First-principles data

At the HSE06 level, orthorhombic ZrHf3CN3 (Pmmm) shows a ΔH_f of -1.66 eV/atom.
At the HSE06+D3(BJ) level, tetragonal tantalum selenide (Ta2Se) (P4/nmm) (-1.6% uniaxial deformation along [110]) (remark: without LO-TO splitting) shows a highest phonon wavenumber at q = 0 (without LO–TO splitting) of 234 cm^-1.
According to PBEsol, monoclinic rubidium potassium gold arsenide (RbKAuAs) (P21/m) (remark: doubtful) has a direction-averaged optical dielectric constant of 7.307 and a polarization-averaged long-wavelength refractive index of 2.703.
At the r2SCAN level, rhombohedral mercury beryllium sulfide (Hg2Be3S5) (R3m) shows a computed direct gap E_g,dir of 1.213 eV.